Calculated properties

1. Si2CGe (P-4m2): PBE cell length a 3.450 angstrom, lattice parameter c 5.135 angstrom, ρ 3.825 g/cm3, average nearest-neighbor distance 2.079 angstrom
2. Bi2RuFeO6 (R3), -1.6% uniaxial strain along [0001]: r2SCAN cell length a 5.647 angstrom, lattice parameter c 13.50 angstrom, ρ 8.967 g/cm3, average nearest-neighbor distance 2.081 angstrom, minimum distance from Fe to its nearest neighbors 1.976 angstrom, maximum first-shell Fe–neighbour separation r_max 2.111 angstrom
3. Mo4Ti3ZrSi8 (C2), -1.5% uniaxial strain along [100]: PBEsol cell length a 5.823 angstrom, b-axis length 10.34 angstrom, lattice parameter c 8.441 angstrom, ρ 5.873 g/cm3, average nearest-neighbor distance 2.564 angstrom, minimum distance from Mo to its nearest neighbors 2.533 angstrom
4. SmNaS2 (P4/mmm), -2.4% biaxial strain in the (001) plane: PBE cell length a 3.994 angstrom, lattice parameter c 5.616 angstrom, ρ 4.401 g/cm3, average nearest-neighbor distance 2.808 angstrom, minimum distance from Na to its nearest neighbors 2.808 angstrom, maximum first-shell Na–neighbour separation r_max 2.824 angstrom
5. TaZrCN (P3m1): PBE cell length a 3.142 angstrom, lattice parameter c 5.473 angstrom, ρ 10.58 g/cm3, average nearest-neighbor distance 2.243 angstrom, minimum distance from Zr to its nearest neighbors 2.288 angstrom, maximum first-shell Zr–neighbour separation r_max 2.330 angstrom
6. ZnMgO2 (P4/mmm), +1.5% uniaxial strain along [110]: PBEsol cell length a 3.020 angstrom, lattice parameter c 4.220 angstrom, ρ 5.252 g/cm3, average nearest-neighbor distance 2.110 angstrom, minimum distance from Zn to its nearest neighbors 2.110 angstrom, maximum first-shell Zn–neighbour separation r_max 2.156 angstrom
7. Al5Ru3Mo3 (Cm), +2.4% biaxial strain in the (001) plane: PBEsol cell length a 9.010 angstrom, b-axis length 3.957 angstrom, lattice parameter c 9.481 angstrom, ρ 7.403 g/cm3, average nearest-neighbor distance 2.581 angstrom, minimum distance from Ru to its nearest neighbors 2.519 angstrom
8. TiZrSr2O6 (Fm-3m), +3% uniaxial strain along [111]: PBEsol cell length a 8.053 angstrom, ρ 5.223 g/cm3, average nearest-neighbor distance 2.138 angstrom, minimum distance from Zr to its nearest neighbors 2.072 angstrom, maximum first-shell Zr–neighbour separation r_max 2.072 angstrom, mean lateral strain ε_lat -0.858 %
9. AlCuSiSe4 (I-4), +1.5% biaxial strain in the (001) plane: PBE cell length a 5.603 angstrom, lattice parameter c 10.55 angstrom, ρ 4.354 g/cm3, average nearest-neighbor distance 2.364 angstrom, minimum distance from Se to its nearest neighbors 2.328 angstrom, maximum first-shell Se–neighbour separation r_max 2.476 angstrom [experimental value: unstrained AlCuSiSe4 (tetragonal): density = 4.23 g/cm³]
10. AlRuLa2O6 (P4/mmm): PBEsol cell length a 3.853 angstrom, lattice parameter c 7.693 angstrom, ρ 7.297 g/cm3, average nearest-neighbor distance 2.057 angstrom, minimum distance from Al to its nearest neighbors 1.842 angstrom, maximum first-shell Al–neighbour separation r_max 1.926 angstrom
11. CoIrRu (Imm2), -0.8% uniaxial strain along [001]: PBE cell length a 2.677 angstrom, b-axis length 3.709 angstrom, lattice parameter c 7.830 angstrom, ρ 15.05 g/cm3, average nearest-neighbor distance 2.595 angstrom, minimum distance from Co to its nearest neighbors 2.613 angstrom
12. B2 ZnCu: PBE cell length a 2.968 angstrom, ρ 8.187 g/cm3, average nearest-neighbor distance 2.571 angstrom [experimental value: a = 2.954 Å (β, CsCl type), density = 8.32 g/cm³ (zhanghengite, calculated from X-ray cell)]
13. ZrTi3N4 (C2/m): PBE cell length a 10.18 angstrom, b-axis length 3.072 angstrom, lattice parameter c 5.343 angstrom, ρ 5.872 g/cm3, average nearest-neighbor distance 2.117 angstrom, interaxial angle β in the conventional cell 99.95 degrees
14. AlInN2 (P3m1), -1.5% biaxial strain in the (0001) plane: LDA cell length a 3.234 angstrom, lattice parameter c 5.459 angstrom, ρ 5.703 g/cm3, average nearest-neighbor distance 1.930 angstrom, minimum distance from N to its nearest neighbors 1.850 angstrom, maximum first-shell N–neighbour separation r_max 2.151 angstrom
15. Sc2YN3 (Immm): PBEsol cell length a 3.250 angstrom, b-axis length 4.628 angstrom, lattice parameter c 9.775 angstrom, ρ 4.988 g/cm3, average nearest-neighbor distance 2.257 angstrom
16. Ga3InSe3S (P3m1): PBE+D3(BJ) cell length a 3.792 angstrom, lattice parameter c 15.97 angstrom, ρ 4.950 g/cm3, average nearest-neighbor distance 2.489 angstrom, minimum distance from Se to its nearest neighbors 2.486 angstrom, maximum first-shell Se–neighbour separation r_max 2.606 angstrom